First-principles data

* *Zn(C$_{2}$H$_{5}$)$_{2}$Cl → *Zn(C$_{2}$H$_{5}$)$_{2}$ + *Cl over W(110): harmonic transition-state theory on r2SCAN+rVV10//rev-vdW-DF2 (remark: the same calculation in rev-vdW-DF2 missed its lab check on barriers; a bond is so stretched that an adsorbate may be little more than its pieces; no saddle, as the path falls straight to the products) decadic logarithm of the forward rate coefficient in s⁻¹ at 200 °C 12.5, decadic logarithm of the forward rate coefficient in s⁻¹ at 300 °C 12.4, decadic logarithm of the forward rate coefficient in s⁻¹ at 400 °C 12.4
* gaseous Li(allyl), name: (allyl)lithium: binary-encounter-Bethe (BEB) theory on G0W0 levels//ωB97X-D3(BJ) (remark: not checked against measurements) total electron-impact ionization cross section at 8 eV 0.396 Å², total electron-impact ionization cross section at 10 eV 1.10 Å², total electron-impact ionization cross section at 12 eV 1.83 Å², total electron-impact ionization cross section at 15 eV 3.31 Å², total electron-impact ionization cross section at 20 eV 5.72 Å², total electron-impact ionization cross section at 30 eV 8.85 Å²